Calculated properties

formula  system  method  remark  result
Si–Si bond scission by NH2O⁻ in water for the silicon model cluster Si(SiH3)2F–SiH3  with 3 extra explicit water molecules and 1 M etchant, via an associative route  ωB97M-V/SMD//B3LYP-D4  this method missed its lab check; no saddle was found, so a constrained structure stands in for it  electronic energy of transition state 1 (silicon–oxygen bond formation) referenced to the infinitely separated reactants -35.1 kJ/mol
reaction in which H2O2 in water oxidizes the indium–arsenic bond of the InAs model cluster In(OH)2(H2O)-AsH2  no additional explicit water molecules, 1 M etchant, stepwise oxidation  ωB97M-V/SMD//B3LYP-D4  this method missed its lab check; probably too high, as this functional overestimates saddles with a long O-O bond; includes the metal's uptake of water; the metal may hold too few waters  electronic energy of the first transition state relative to the separated reactants (As-O forms, O-O breaks and H transfer) 95.2 kJ/mol
the aqueous cleavage of the Si-H bond of Si-H on the dimer of a nine-atom cage cut from Si(100) and capped with H (a cluster model of silicon) by HF2⁻ with NH4⁺  3 further explicit waters, etchant at 1 mol/L, its parts already together, associative path  ωB97M-V/SMD//B3LYP-D4  this method missed its lab check; the vibrations don't confirm a saddle  electronic energy change from the isolated reactants to the first TS (silicon–fluorine bond formation and 2 hydrogen transfers) 24.6 kJ/mol